Within rev-vdW-DF2, the band of the Si-O stretch of OH bonded to Si (mixed with the motion of the slab's own bonds; 4 modes per cell) at the reacting site before the step O-H* + SiMe3(NC4H8) → O-SiMe2(NC4H8)* + CH4 on a-SiO<sub>2</sub> surface at a coverage of 4.1 OH/nm² (1.5 nm² surface cell) (remark: such values missed their lab check in r2SCAN+rVV10; one small patch, and a learned potential made the glass) is found to have an intensity-weighted harmonic frequency ΣI_iω_i/ΣI_i of 945 1/cm.